Task: estimate the r²SCAN result for Co3 Mn1 Sc1 Zr1 in R3m, no. 160.
Answer: largest atomic moment 2.92 μB, magnetisation 0.71 T, size of the spin polarisation at Fermi level 34 % and lead of parallel spins over the best other order 64 meV per magnetic atom

Task: estimate the r²SCAN result for Cu2 Ta1 in P6_3/mmc, no. 194.
Answer: largest atomic moment 0.60 μB, magnetisation 0.31 T, size of the spin polarisation at Fermi level 15 % and lead of parallel spins over the best other order 27 meV per magnetic atom